| formula | case | functional | remark | isotropic hyperfine coupling constant of ¹⁷⁷Hf [MHz] | axial part (A∥ − A_iso)/2 of the ¹⁷⁷Hf hyperfine tensor [MHz] |
|---|---|---|---|---|---|
| monoclinic hafnium oxide | scandium-yttrium pair (Sc_Hf–Y_Hf), charge -1, spin 1/2, about C1 symmetry, nucleus: Hf with 7 O at 2.03 to 2.22 Å, 2.22 Å from the atom with the most spin | DD-PBE0 on HSE06 geometries | this charge is never the stable one; the isotropic part lacks core polarization | -14.3 | -0.64 |